First-principles data

GaInNiO4 [Imma] was studied in r²SCAN+U, where its V/N equals 11.2 A^3/atom. Ni4Pt5 [I4/mmm] was studied in r2SCAN meta-GGA, where its V/N equals 13.6 A^3/atom.